When polar orthorhombic HfO2 in the −2 charge state with 2 Hf removed and 1 Al, 1 La and 1 O added (configuration 089126) is calculated with PBEsol, the E − E_initial is 0.16 eV.

We ran DFT (r2SCAN) on Si: the Si(001) surface with 2 N and 2 H added, structure 18f26c and found that its E − E_initial is -2.46 eV.